PBEsol run on ordered Cu2HgSiS2Te0.5Se1.5 (space group No. 1) finished: mixing energy relative to Cu2HgSiS2Se2 and Cu2HgSiS2Te2 in the C2 structure = 5.825 meV/atom